Calculated properties

| crystal | space group | system | functional | result |
|---|---|---|---|---|
| zircon-type HfSiO4 | - | uniaxial [001] strain of +0.5% | HSE | lowest q = 0 optical phonon frequency ν_opt (minus sign if imaginary) 151.8 cm⁻¹ |
| Ag4Sn2Se3STe2 | P1 | - | HSE | computed direct band gap 0.920 eV |